Task: estimate the DFT-PBEsol result for Ag₂CoSn (space group Pm).
Answer: E_form 0.16 eV atom⁻¹

Q: What does PBE+D3 give for Cs₂CuBiF₆ (space group P4/mmm) (remark: doubtful: it includes the strain energy of another functional's geometry)?
A: The E_form is -2.27 eV atom⁻¹.

Q: What does MACE-MPA-0 (machine-learned potential) give for Sc₂In₂AlN₅ (space group R3m)?
A: The E_form is -0.85 eV atom⁻¹.

Q: What does DFT-PBEsol give for VTiSi2 (space group Cmmm)?
A: The E_form is -0.48 eV atom⁻¹.

Task: estimate the DFT-PBEsol result for Li₃TiAl₂O₆ (space group C2/m).
Answer: E_form -2.72 eV atom⁻¹

Task: estimate the WC result for KLaTi2Se6 (space group P4/mmm) (remark: doubtful: it includes the strain energy of another functional's geometry).
Answer: E_form -1.30 eV atom⁻¹

Q: What does SCAN give for Ti₂HfCN₂ (space group P3m1) (remark: doubtful: it includes the strain energy of another functional's geometry)?
A: The E_form is -1.67 eV atom⁻¹.

Q: What does r²SCAN+rVV10 give for HfGeSn₂O₈ (space group Pmm2)?
A: The E_form is -2.18 eV atom⁻¹.

Task: estimate the DFT-PBEsol result for Co4SiGe3 (space group Cm).
Answer: E_form -0.36 eV atom⁻¹

Task: estimate the DFT (LDA) result for In₂Ga₂NAs₃ (space group R3m) (remark: doubtful: it includes the strain energy of another functional's geometry).
Answer: E_form -0.15 eV atom⁻¹

Task: estimate the DFT-PBEsol result for BeTeO₄ (space group I4̄).
Answer: E_form -1.43 eV atom⁻¹

Q: What does WC give for TaNbGe₂Si₂ (space group Cm) (remark: doubtful: it includes the strain energy of another functional's geometry)?
A: The E_form is -0.39 eV atom⁻¹.

Task: estimate the DFT-r2SCAN result for NbSi₃CGe₃ (space group R3m).
Answer: E_form 0.33 eV atom⁻¹

Task: estimate the DFT-r2SCAN result for D022 TaNi3 (space group I4/mmm) (remark: doubtful: it includes the strain energy of another functional's geometry).
Answer: E_form -0.33 eV atom⁻¹

Q: What does rVV10 give for GeBi₃SbTe₇ (space group P3m1)?
A: The E_form is -0.18 eV atom⁻¹.

Task: estimate the DFT-PBE result for SnSi₄CGe₄ (space group Imm2).
Answer: E_form 0.25 eV atom⁻¹